First-principles data

compound; space group; functional; result
trigonal Ni2RaF6; P-31m; r2SCAN+U; incompressibility 69 GPa
SrNb6O16; Amm2; r2SCAN with the gap of HSE06, with independent particles; maximum principal index of refraction at λ = 450 nm 2.71